{"formula": "Cu segregated at the Σ5 (310)[001] symmetric tilt grain boundary in bcc W", "case": "substitutional at the most compressed W site, one solute per 0.79 nm²", "xc": "r²SCAN", "remark": "this method missed its lab check", "E_seg relative to a substitutional site in bulk W (negative if bound) [eV]": 0.01}